Computed values

When lanthanum and phosphorus co-doped Hf0.5Zr0.5O2, monoclinic P21/c polymorph, 6.25% and 6.25% of cation sites respectively (zero stress, one Hf14Zr14La2P2O64 special quasirandom structure (SQS)) is calculated with DFT-HSE06 (remark: not checked against measurements), the calculated bandgap energy (counting any defect levels) is 5.40 eV.